{"compound": "Hf3Ti2Ga3", "space_group": "P63/mcm", "method": "DFT-LDA", "cell length a [Å]": 7.735, "c-axis length [Å]": 5.309}
{"compound": "Y2ScInN4", "space_group": "Cm", "method": "GGA-PBE", "cell length a [Å]": 11.15, "b [Å]": 3.379, "c-axis length [Å]": 5.839, "mass per unit volume [g/cc]": 6.021, "avg. NN distance rNN [Å]": 2.320, "mean nearest-neighbour (NN) distance of indium for a coordination number of 6 [Å]": 2.426}
{"compound": "LiAg2Cd", "space_group": "Fm-3m", "method": "GGA-PBE", "cell length a [Å]": 6.614}
{"compound": "Cd2AsI", "space_group": "P3m1", "method": "PBE+D3(BJ)", "cell length a [Å]": 4.502, "c-axis length [Å]": 7.563, "mass per unit volume [g/cc]": 5.336, "avg. NN distance rNN [Å]": 2.684, "average interlayer distance d [Å]": 7.563}
{"compound": "Pt4Au", "space_group": "C2/m", "method": "GGA-PBE", "cell length a [Å]": 4.877, "b [Å]": 2.815, "c-axis length [Å]": 11.79, "mass per unit volume [g/cc]": 20.24, "avg. NN distance rNN [Å]": 2.809, "mean nearest-neighbour (NN) distance of gold for a coordination number of 12 [Å]": 2.858}
{"compound": "BiSbSeTe2", "space_group": "Cm", "system": "Cl substituting for Se (3-fold site), 1 in 6", "method": "r2SCAN+D3(BJ)", "cell length a [Å]": 7.530, "b [Å]": 4.259, "c-axis length [Å]": 20.11, "mean dopant-site bond length (CN = 3) [Å]": 3.012, "atomic volume change ΔΩ/Ω0 [%]": 0.721}
{"compound": "wurtzite zinc oxide", "method": "r2SCAN meta-GGA", "cell length a [Å]": 3.239, "c-axis length [Å]": 5.231, "mass per unit volume [g/cc]": 5.688, "avg. NN distance rNN [Å]": 1.975, "closest atom–atom distance [Å]": 1.975, "expt.": "a = 3.25, c = 5.21 Å (wurtzite, 300 K), density 5.675 g/cm³ (wurtzite, 298 K, X-ray)"}
{"compound": "Ga3AsSb2", "space_group": "Imm2", "method": "GGA-PBEsol", "cell length a [Å]": 4.231, "b [Å]": 12.67, "c-axis length [Å]": 5.960}